Calculated properties

fluorite-type lead dioxide by DFT (PBE) → magnetization M 0.00 μ_B/atom
K₂HfO₃ (Cmcm, No. 63) by r2SCAN meta-GGA → magnetization M 0.00 μ_B/atom
BaSc₂F₈ (Fm3̄m, No. 225) by DFT-LDA → magnetization M 0.00 μ_B/atom
K₂CdSnTe₄ (I4̄2m, No. 121) by r2SCAN meta-GGA → magnetization M 0.00 μ_B/atom
distrontium cuprate (Immm, No. 71) by DFT (PBE) → magnetization M 0.00 μ_B/atom
Ag2PS3 (P-31m) by r²SCAN+D4 → magnetization M 0.00 μ_B/atom
Tl₂ZnBr₄ (P2₁/m, No. 11) by r²SCAN+rVV10 → magnetization M 0.00 μ_B/atom
ScMgMn₆Ge₅ (R3m, No. 160) by r2SCAN meta-GGA → magnetization M 0.00 μ_B/atom
Zr₆NiTe₂ (P6̄2m, No. 189) by DFT (PBE) → magnetization M 0.00 μ_B/atom
HfNbB₄ (P6/mmm, No. 191) by r2SCAN meta-GGA → magnetization M 0.00 μ_B/atom
BaBe₂V₂O₈ (P1̄, No. 2) by r²SCAN+rVV10 → magnetization M 0.00 μ_B/atom
Cs2Ta4O11 (Imm2) by r2SCAN meta-GGA → magnetization M 0.00 μ_B/atom
Ba₃Cu₂S₂F₄ (I4/mmm, No. 139) by r2SCAN meta-GGA → magnetization M 0.00 μ_B/atom
Y₃Mg₃Al₂Si (P6̄2m, No. 189) by r2SCAN meta-GGA → magnetization M 0.00 μ_B/atom
Ag2CO3 (Pm) by r2SCAN meta-GGA → magnetization M 0.00 μ_B/atom
Sr₂MnCrO₆ (I4/mmm, No. 139) by r²SCAN+U → magnetization M 0.10 μ_B/atom